LAK on r²SCAN geometries predicts that an In atom (bonded to 5 O; 3.90 Å from the defect) at an O vacancy (charge +2; the missing O was bonded to 4 In; nearest metals In at 2.3 Å, In at 2.4 Å, In at 2.5 Å, In at 2.8 Å and In at 3.0 Å) in amorphous InGaO_x (In/Ga = 2/1) (remark: such values missed their lab check, which had only other elements; a learned potential made the glass) has a C_Q(¹¹⁵In) of -110 MHz.
r²SCAN with semicore states predicts that an In atom (bonded to 5 O at 2.10 to 2.23 Å) in amorphous InGaO_x (In/Ga = 3/1) (quenched, defect-free, sample ID 7) (remark: such values missed their lab check, which had only other elements; a learned potential made the glass) has a C_Q(¹¹⁵In) of 206 MHz.
LAK on r²SCAN geometries gives an In atom (bonded to 6 O at 2.06 to 2.27 Å) in amorphous In-Ga-Zn oxide (In:Ga:Zn = 2:1:2) (defect-free, quenched sample 5) (remark: such values missed their lab check, which had only other elements; a learned potential made the glass) a C_Q(¹¹⁵In) of 194 MHz.
HSE06 on r²SCAN geometries gives an In atom (bonded to 5 O; to 6 O without the defect; 3.90 Å from the defect) at an O vacancy holding one H (charge -1; as H on metal; the missing O was bonded to 1 In, 2 Ga and 1 Zn; nearest metals Ga at 1.7 Å, Zn at 2.1 Å, In at 2.3 Å, Ga at 2.6 Å and Ga at 3.4 Å) in amorphous indium gallium zinc oxide with an atomic ratio of In:Ga:Zn = 1:4:1 (remark: such values missed their lab check, which had only other elements; a learned potential made the glass; metals trap two of the electrons, and in HSE06 such forms are almost never as stable as charge +1; includes a lasting rearrangement of the glass) a C_Q(¹¹⁵In) of -262 MHz.
LAK on r²SCAN geometries predicts that an In atom (bonded to 6 O; 3.40 Å from the defect) at an O vacancy with one H 3.5 Å away (charge -1; as H on metal; the missing O was bonded to 1 Ga and 3 Zn; the metals nearest to the vacant site are Zn at 1.5 Å, Ga at 1.7 Å, Zn at 2.0 Å, In at 3.3 Å and Ga at 3.5 Å) in amorphous indium gallium zinc oxide with an atomic ratio of In:Ga:Zn = 3:2:1 (remark: such values missed their lab check, which had only other elements; a learned potential made the glass; metals trap two of the electrons, and in HSE06 such forms are almost never as stable as charge +1) has a C_Q(¹¹⁵In) of 240 MHz.
r2SCAN predicts that an In atom (neighbours O at 2.07, 2.08, 2.35 and 2.41 Å; H at 1.81 Å; nearest metal In at 3.22 Å; 1.81 Å from the defect) at an O vacancy with one H 2.8 Å away (charge -1; as H on metal; the missing O was bonded to 2 In and 1 Zn; the metals nearest to the vacant site are In at 1.8 Å, Zn at 1.9 Å, In at 2.5 Å, Zn at 2.7 Å and In at 3.6 Å) in amorphous InZnO_x (In/Zn = 5/1) (remark: such values missed their lab check, which had only other elements; a learned potential made the glass; it may ionize in a larger cell; metals trap two of the electrons, and in HSE06 such forms are almost never as stable as charge +1) has a C_Q(¹¹⁵In) of 341 MHz and a quadrupole asymmetry parameter η of 0.37.
HSE06 on r²SCAN geometries gives an In atom (bonded to 4 O and 1 H; to 5 O without the defect; 2.21 Å from the defect) at an O vacancy holding one H (charge +1; as H on metal; the missing O was bonded to 4 In and 1 Zn; nearest metals Zn at 2.1 Å, In at 2.3 Å, In at 2.3 Å, In at 2.5 Å and In at 2.7 Å) in amorphous InZnO_x (In/Zn = 2/1) (remark: such values missed their lab check, which had only other elements; a learned potential made the glass) a C_Q(¹¹⁵In) of 196 MHz.
LAK on r²SCAN geometries gives an In atom (bonded to 6 O at 2.12 to 2.23 Å) (the lower in coupling of 2 such) in amorphous In2O3 (quenched, defect-free, sample ID 6) (remark: such values missed their lab check, which had only other elements; a learned potential made the glass; the sign means little, as η is near 1) a C_Q(¹¹⁵In) of -120 MHz.
LAK on r²SCAN geometries predicts that an In atom (bonded to 6 O at 2.11 to 2.35 Å) in amorphous InGaO_x (In/Ga = 1/5) (quenched, defect-free, sample ID 4) (remark: such values missed their lab check, which had only other elements; a learned potential made the glass) has a C_Q(¹¹⁵In) of 176 MHz.
LAK on r²SCAN geometries predicts that an In atom (bonded to 6 O at 2.09 to 2.33 Å) in amorphous In-Ga-Zn oxide (In:Ga:Zn = 2:3:1) (defect-free, quenched sample 8) (remark: such values missed their lab check, which had only other elements; a learned potential made the glass) has a C_Q(¹¹⁵In) of 125 MHz.
r2SCAN gives an In atom (bonded to 6 O; 3.06 Å from the defect) at interstitial H (charge -1; as a hydroxyl; nearest metals In at 2.7 Å, In at 2.8 Å, In at 2.8 Å, In at 3.0 Å and In at 3.0 Å) in amorphous indium gallium zinc oxide with an atomic ratio of In:Ga:Zn = 10:1:1 (remark: such values missed their lab check, which had only other elements; a learned potential made the glass; metals trap two of the electrons, and in HSE06 such forms are almost never as stable as charge +1; includes a lasting rearrangement of the glass) a C_Q(¹¹⁵In) of 187 MHz and a quadrupole asymmetry parameter η of 0.89.